slab model of the tetragonal Hf₀.₅Zr₀.₅O₂ (101) surface (P42/nmc, free-standing, 6 cation layers), indexed on a 3.6 × 3.6 × 5.2 Å cell, Hf and Zr in alternate planes, with 2 H2O taken up on each face, doped with 2 Gd for Hf and 1 O vacancy per 45 Å² cell, dopants in the middle layers; r2SCAN+rVV10 (remark: not checked against measurements); mean CN_eff(Gd): 7.4; avg. bond length (Gd): 2.341 Å; average q_Bader(Gd): 2.13 e; Gd–Gd NN distance: 3.56 Å; smallest separation between gadolinium and a vacant oxygen site: 3.98 Å; average change in bond vectors far from the dopants: 0.11 Å